Calculated properties

* MgMnCr<sub>4</sub>O<sub>8</sub> in F-43m: derived from Berry phases under strain for piezoelectricity (r2SCAN+U, with HSE06's ε∞) sensing figure of a clamped film 0.3 GV/m